Computed values

Compound  Symmetry  System  Functional  Remark  Result
aluminum antimonide  #216  (111)[1-10] shear loading, all other σ_ij = 0  RPBE  -  Cauchy shear stress at 21% shear strain 4.08 GPa; Cauchy shear stress at 24.5% shear strain 4.36 GPa; Cauchy shear stress at 28% shear strain 4.44 GPa; Cauchy shear stress at 31.5% shear strain 4.34 GPa
TaN  P-62m  ε-phase structure, in shear on (01-10) along [0001], other stresses relaxed  RPBE  past the first instability in r2SCAN  Cauchy shear stress at 21% shear strain 27.1 GPa; Cauchy shear stress at 24.5% shear strain 27.7 GPa; Cauchy shear stress at 28% shear strain 27.2 GPa; Cauchy shear stress at 31.5% shear strain 25.5 GPa
germanium telluride  #160  polar rhombohedral, (01-1-1) plane sheared in the [10-11] direction, all other stresses relaxed to zero  r2SCAN  -  Cauchy shear stress at 1.4% shear strain 0.33 GPa; Cauchy shear stress at 2.4% shear strain 0.60 GPa; Cauchy shear stress at 3% shear strain 0.72 GPa; Cauchy shear stress at 3.5% shear strain 0.86 GPa; Cauchy shear stress at 3.9% shear strain 0.95 GPa
tungsten disulfide  #194  2H, relaxed (pure) shear in the (0001)[2-1-10] system  r2SCAN+rVV10  -  Cauchy shear stress at 8.8% shear strain 0.64 GPa; Cauchy shear stress at 10.5% shear strain 0.54 GPa
vanadium trialuminide  #139  D0₂₂, shear (001)/[010], all other stress components relaxed  r2SCAN  -  Cauchy shear stress at 1.4% shear strain 1.62 GPa; Cauchy shear stress at 3.5% shear strain 4.03 GPa; Cauchy shear stress at 7% shear strain 7.87 GPa; Cauchy shear stress at 10.5% shear strain 11.4 GPa; Cauchy shear stress at 14% shear strain 14.4 GPa; Cauchy shear stress at 17.5% shear strain 17.0 GPa
cobalt disilicide  #225  CaF2-type, under pure shear stress on (110) along [001]  RPBE  past the first instability in r2SCAN  Cauchy shear stress at 38.5% shear strain 16.7 GPa
AuSn  #194  NiAs-type crystal, [-12-10] shear loading on (10-10), cell otherwise free to relax  RPBE  the structure may change to another form before the highest stress; past the first instability in r2SCAN  Cauchy shear stress at 31.5% shear strain 2.22 GPa; Cauchy shear stress at 32.6% shear strain 2.24 GPa; Cauchy shear stress at 35% shear strain 2.17 GPa; Cauchy shear stress at 38.5% shear strain 1.82 GPa
nickel trialuminide  #62  Fe3C-type structure (c < a < b), (010)[100] shear, other stress components relaxed  PBEsol  -  Cauchy shear stress at 1.4% shear strain 1.01 GPa; Cauchy shear stress at 3.5% shear strain 2.51 GPa; Cauchy shear stress at 7% shear strain 5.03 GPa; Cauchy shear stress at 10.5% shear strain 7.46 GPa; Cauchy shear stress at 14% shear strain 9.27 GPa; Cauchy shear stress at 17.5% shear strain 10.4 GPa
osmium  #194  (0001)[2-1-10] shear loading, all other σ_ij = 0  RPBE  past the first instability in r2SCAN  Cauchy shear stress at 10.5% shear strain 21.9 GPa; Cauchy shear stress at 12.2% shear strain 23.5 GPa; Cauchy shear stress at 14% shear strain 24.5 GPa; Cauchy shear stress at 15.4% shear strain 24.7 GPa; Cauchy shear stress at 17.5% shear strain 24.1 GPa; Cauchy shear stress at 21% shear strain 20.2 GPa
hafnium disulfide  #164  1T, (0001)[2-1-10] shear, other stresses relaxed  r2SCAN+rVV10  the indices depend on the axes' setting, which may be turned 180° about c from the usual one  Cauchy shear stress at 1.4% shear strain 0.14 GPa; Cauchy shear stress at 3.5% shear strain 0.33 GPa; Cauchy shear stress at 5.2% shear strain 0.44 GPa; Cauchy shear stress at 6.1% shear strain 0.48 GPa; Cauchy shear stress at 7% shear strain 0.50 GPa; Cauchy shear stress at 8.4% shear strain 0.52 GPa
zirconium nitride  #225  sheared along [1-10] on (110) with all other stress components relaxed to a constant 2 GPa hydrostatic tension, stress and strain in excess of their hydrostatic values  RPBE  past the first instability in r2SCAN  Cauchy shear stress at 14% shear strain 20.6 GPa; Cauchy shear stress at 17.5% shear strain 21.1 GPa; Cauchy shear stress at 21% shear strain 20.6 GPa
Ti2AlN  #194  MAX phase, shear on the (0001) plane in the [2-1-10] direction, all other stress components relaxed  r2SCAN  -  Cauchy shear stress at 1.4% shear strain 1.93 GPa; Cauchy shear stress at 3.5% shear strain 4.77 GPa; Cauchy shear stress at 7% shear strain 9.05 GPa; Cauchy shear stress at 10.5% shear strain 12.4 GPa; Cauchy shear stress at 12.2% shear strain 13.5 GPa; Cauchy shear stress at 14% shear strain 14.3 GPa
magnesium aluminate  #227  spinel lattice, [11-2] shear in the (111) plane, with all other stresses relaxed  r2SCAN  past the first instability in r2SCAN  Cauchy shear stress at 52.5% shear strain 23.6 GPa
gallium arsenide  #216  ordered alloy formed by replacing 1 out of every 8 Ga atoms with Cd, neutral Ga7CdAs8 supercell, space group F-43m, (111)[11-2] shear, all other stress components relaxed  PBEsol  -  Cauchy shear stress at 1.4% shear strain 0.31 GPa; Cauchy shear stress at 3.5% shear strain 0.77 GPa; Cauchy shear stress at 7% shear strain 1.52 GPa; Cauchy shear stress at 10.5% shear strain 2.23 GPa; Cauchy shear stress at 14% shear strain 2.86 GPa; Cauchy shear stress at 17.5% shear strain 3.40 GPa